Compound	Space group	Functional	Remark	Configurational energy (Amm2 ordering taken as zero) [meV per atom]
SrBaZr2O6	Fm-3m, No. 225	PBE0	doubtful: it includes the strain energy of another functional's geometry	3.327